HSE06 hybrid DFT run on Cu2HgSiO4 (space group Pmn2_1, No. 31), -0.75% [010] uniaxial strain finished: calculated band gap Eg = 0.2 eV
QSGW run on In2PbZrO6 (space group R3), on the lattice of Sc2PbZrO6 finished: calculated band gap Eg = 4.7 eV
r2SCAN meta-GGA run on SrCaIrGaO6 (space group Cm, No. 8), +2% [001] uniaxial strain finished: calculated band gap Eg = 0.0 eV
DFT (PBEsol) run on CrRu4 (space group I4/m, No. 87) finished: calculated band gap Eg = 0.0 eV
HSE06 hybrid DFT run on Cs2NaMnH6 (space group P-3m1, No. 164), -3% equibiaxial strain in (0001) (remark: doubtful: the k-points may have missed a band edge, or a crossing of bands) finished: calculated band gap Eg = 2.7 eV
HSE06 hybrid DFT run on Sr2CaIrSe6 (space group P21/c) finished: calculated band gap Eg = 0.0 eV
RS-DDH run on CsAlS2 (space group C2/c) finished: calculated band gap Eg = 5.5 eV
DFT (PBEsol) run on thorium nitride iodide (ThNI), 2D form finished: calculated band gap Eg = 2.6 eV
r2SCAN meta-GGA run on Au2SnSe2Te (space group Cmc21), at 0.5 GPa finished: calculated band gap Eg = 0.2 eV
vdW-DF-cx run on Zr4Co4AlSn (space group C2/m, No. 12) finished: calculated band gap Eg = 0.0 eV
HSE06 hybrid DFT run on Ru3PtNi2 (space group P3m1, No. 156) finished: calculated band gap Eg = 0.0 eV
DFT (PBEsol) run on Sc5PSe4 (space group I4/m, No. 87) finished: calculated band gap Eg = 0.0 eV
r²SCAN+D3(BJ) run on CBr2Se4 (space group Pna21), -1.5% uniaxial strain along [010] (remark: doubtful: it relaxed to a cell whose proportions differ from the given one's by over 8%) finished: calculated band gap Eg = 1.6 eV
mTASK run on MgGa2Se2S2 (space group C2, No. 5), keeping the MgAl2Se2S2 lattice finished: calculated band gap Eg = 3.3 eV
optB88-vdW run on stannous selenide (SnSe) (space group R-3m, No. 166) finished: calculated band gap Eg = 0.0 eV [lab value: SnSe (B29, Pnma): band gap = 0.88 eV]
r2SCAN meta-GGA run on cobalt metal (Co) (space group Pm-3n, No. 223) finished: calculated band gap Eg = 0.0 eV [lab value: Co (P63/mmc): band gap = 0 eV (a metal, no gap)]
DFT-LDA run on tetrafluorogermane (GeF4) (space group I-43m, No. 217), P = 3 GPa finished: calculated band gap Eg = 4.5 eV
r2SCAN meta-GGA run on LaYTa2O8 (space group C2, No. 5) finished: calculated band gap Eg = 4.6 eV
SCAN0 run on Mg4CdZnS6 (space group P2/m) finished: calculated band gap Eg = 3.5 eV
DFT (PBEsol) run on Ta2Se3 (space group P2_1/m, No. 11), +1.5% [100] uniaxial strain finished: calculated band gap Eg = 0.0 eV
HSE12 run on SiCl3 (space group R-3, No. 148) finished: calculated band gap Eg = 6.8 eV
B3PW91 run on CdMg2ZnS4 (space group P3m1, No. 156), P3m1 atomic arrangement with 30% mixed pairs finished: calculated band gap Eg = 3.3 eV
r2SCAN meta-GGA run on Mn2Au4Ni3 (space group C2/m, No. 12) finished: calculated band gap Eg = 0.0 eV
HSE12s run on Ag4Cu3 (space group I4/mmm, No. 139) finished: calculated band gap Eg = 0.0 eV